Calculated properties

[r2SCAN] Ba₂RhPt₄Sb₃ (space group P4̄m2, tetragonal): mean Bader basin volume (Ba) = 24.6 Å³, mean Bader basin volume (Rh) = 19.7 Å³, mean Bader basin volume (Pt) = 24.4 Å³, mean Bader basin volume (Sb) = 22.2 Å³
[r2SCAN] trirutile-type MgTa₂O₆: mean Bader basin volume (Mg) = 4.7 Å³, mean Bader basin volume (Ta) = 8.9 Å³, mean Bader basin volume (O) = 13.3 Å³